First-principles data

We ran r2SCAN+rVV10 on BaLa2Te4 [Cmcm] and found that its computed smallest valence-to-conduction band separation at the same k-point is 1.29 eV and its computed band gap with SOC is 0.88 eV.
When CHO [No. 2] is calculated with DFT-HSE06, the computed smallest valence-to-conduction band separation at the same k-point is 4.46 eV and the computed band gap with SOC is 4.37 eV.